[DFT (r2SCAN)] BaCuPuS₃ in #63: nearest neighbours (Cu–S) = 2.32 Å, nearest neighbours (Pu–S) = 2.77 Å, nearest neighbours (Ba–S) = 3.15 Å
[r2SCAN+rVV10] C₁₄H₁₄IN₃O₂ in #2: nearest neighbours (C–H) = 1.08 Å, nearest neighbours (C–C) = 1.21 Å, nearest neighbours (N–N) = 1.30 Å, nearest neighbours (C–N) = 1.35 Å, nearest neighbours (C–O) = 1.36 Å, nearest neighbours (C–I) = 2.06 Å
[DFT (r2SCAN)] RhTi₅S₁₀ in #2: nearest neighbours (Ti–S) = 2.38 Å, nearest neighbours (Rh–S) = 2.41 Å
[DFT (r2SCAN)] ScCoIr in Imma: nearest neighbours (Co–Co) = 2.41 Å, nearest neighbours (Co–Ir) = 2.52 Å, nearest neighbours (Sc–Co) = 2.85 Å
[DFT (r2SCAN)] NaLiCr₂Se₄ in #74: nearest neighbours (Cr–Se) = 2.55 Å, nearest neighbours (Li–Se) = 2.79 Å, nearest neighbours (Na–Se) = 2.84 Å
[DFT (r2SCAN)] Ta₃Co₈Al in #156: nearest neighbours (Co–Co) = 2.31 Å, nearest neighbours (Co–Al) = 2.72 Å, nearest neighbours (Ta–Co) = 2.77 Å
[r2SCAN+rVV10] Fr3KH4 in Cmmm: nearest neighbours (K–H) = 2.96 Å, nearest neighbours (Fr–H) = 3.12 Å
[DFT (r2SCAN)] Nb₂CuAs in #11: nearest neighbours (Cu–As) = 2.34 Å, nearest neighbours (Nb–Cu) = 2.59 Å, nearest neighbours (Nb–As) = 2.65 Å
[DFT (r2SCAN)] Ba₂CaCuSb₂F₁₄ in #15: nearest neighbours (Cu–F) = 1.87 Å, nearest neighbours (Sb–F) = 2.03 Å, nearest neighbours (Ca–F) = 2.28 Å, nearest neighbours (Ba–F) = 2.62 Å
[r2SCAN+rVV10] WMoSe₃S in #156: nearest neighbours (W–S) = 2.43 Å, nearest neighbours (Mo–Se) = 2.52 Å, nearest neighbours (W–Se) = 2.52 Å
[DFT (r2SCAN)] Hf2ZrZn in P4mm: nearest neighbours (Hf–Zn) = 2.89 Å, nearest neighbours (Zr–Zn) = 2.93 Å, nearest neighbours (Hf–Hf) = 3.11 Å
[DFT (r2SCAN)] La₆SnGe₂ in #71: nearest neighbours (Ge–Ge) = 2.53 Å, nearest neighbours (La–Ge) = 3.08 Å, nearest neighbours (La–Sn) = 3.39 Å
[DFT (r2SCAN)] TiV₂Ni₉ in #123: nearest neighbours (Ni–Ni) = 2.49 Å, nearest neighbours (V–Ni) = 2.49 Å, nearest neighbours (Ti–Ni) = 2.51 Å
[r2SCAN+rVV10] C₁₃H₁₀O₅ in #2: nearest neighbours (H–O) = 0.98 Å, nearest neighbours (C–H) = 1.08 Å, nearest neighbours (C–O) = 1.21 Å, nearest neighbours (C–C) = 1.33 Å
[DFT (r2SCAN)] Mg₄TiPt₅ in #123: nearest neighbours (Mg–Pt) = 2.72 Å, nearest neighbours (Ti–Pt) = 2.72 Å
[r2SCAN+rVV10] C₁₃H₁₃ClN₂OS in #2: nearest neighbours (C–Cl) = 1.73 Å